Simulation summary

## Ba2Pt3SnO12 [Cm]
r²SCAN results
mean Bader charge (Ba): 1.70 e
mean Bader charge (Pt): 1.91 e
mean Bader charge (Sn): 2.55 e
mean Bader charge (O): -0.97 e

## La3GeSb [Cmcm]
r²SCAN+rVV10 results
volume: 32.3 Å³ per atom

## NiRh2Se4 [Fd-3m]
r²SCAN results
magnetic moment: 0.00 μB per atom

## SrYMg2 [P4/mmm]
r²SCAN results
formation energy: -0.06 eV per atom

## RbHf2Cl9 [P2/c]
r²SCAN+rVV10 results
cohesive energy with spin-orbit coupling: 4.32 eV/atom

## ScZrCoRh [F-43m]
r²SCAN results
nearest neighbours (Sc–Co): 2.79 Å
nearest neighbours (Zr–Co): 2.79 Å
nearest neighbours (Zr–Rh): 2.79 Å

## Rb2NaAlSb2 [Ibam]
HSE results
calculated band gap: 1.71 eV

## MnRh2O6 [P42/mnm]
r²SCAN+U results
resistivity times mean free path along worst axis: 117 ×10⁻¹⁶ Ω m²
spin polarisation of current: 54 %

## La3Al2Ge2 [C2/m]
r²SCAN results
mean Bader charge (La): 1.34 e
mean Bader charge (Al): -0.16 e
mean Bader charge (Ge): -1.86 e

## CsTiSe2S [P-1]
r²SCAN+rVV10 results
nearest neighbours (Ti–S): 2.30 Å
nearest neighbours (Ti–Se): 2.41 Å
nearest neighbours (Se–Se): 2.43 Å
nearest neighbours (Cs–S): 3.47 Å

## Mg2PdAl [P63/mmc]
r²SCAN results
bulk modulus: 81 GPa

## C16H19NO4 [P2_1]
r²SCAN+rVV10 shifted to the HSE06 gap results
refractive index at 589 nm (at 16° from c): 1.57
refractive index at 589 nm (at 29° from a): 1.75
refractive index at 589 nm (along b): 1.88

## Ru4Al3Si [R-3m]
r²SCAN results
formation energy: -0.75 eV per atom

## BaMg2Pt [Cmcm]
r²SCAN results
states at Fermi level with spin-orbit coupling: 0.53 per eV per atom

## C9H10N4O3 [P-1]
r²SCAN+rVV10 results
energy above hull: 316 meV/atom
cohesive energy: 4.80 eV/atom
density: 1.57 g/cm³

## YMnF7 [P21/c]
r²SCAN+U results
magnetic moment: 0.00 μB per atom

## Rb2PbCdF6 [Fm-3m]
r²SCAN results
energy above hull: 33 meV/atom
cohesive energy: 3.74 eV/atom
density: 5.15 g/cm³
formation energy with spin-orbit coupling: -2.639 eV/atom

## EuV2PoO8 [I-4m2]
r²SCAN results
cohesive energy: 5.46 eV/atom
density: 5.88 g/cm³
formation energy with spin-orbit coupling: -2.376 eV/atom

## GdAsTe [Pnma]
r²SCAN+rVV10 results
elastic constant (C11): 123 GPa
elastic constant (C12): 53.6 GPa
elastic constant (C13): 38.1 GPa
elastic constant (C22): 130 GPa
elastic constant (C23): 36.3 GPa
elastic constant (C33): 122 GPa

## Sc10Al3Sb3 [P-62m]
r²SCAN results
volume: 22.4 Å³ per atom

## KIn4 [I4/mmm]
r²SCAN results
reflectance (450 nm): 55 %
reflectance (550 nm): 64 %
reflectance (633 nm): 60 %
reflectance (650 nm): 60 %

## HfTiRu [Amm2]
r²SCAN results
interband ε2 (3 eV): 19
interband ε2 (5 eV): 12

## Tl2ReCl6 [Fm-3m]
r²SCAN+rVV10 results
mean spins with what they induce (Re): 3 μB

## BaAgAu10 [Pmmm]
r²SCAN results
plasma frequency: 4.74 eV
rms Fermi velocity: 8.41 ×10⁵ m/s
resistivity times mean free path: 19.5 ×10⁻¹⁶ Ω m²
lowest plasma frequency: 4.06 eV
highest plasma frequency: 5.43 eV
resistivity times mean free path along best axis: 15.5 ×10⁻¹⁶ Ω m²